DFT results

Crystal, Space group, Case, Method, Electron affinity (EA) [eV]
(001) Cs2Po5 surface, C2/m, 15.9 Å thin film, PBEsol, 3.16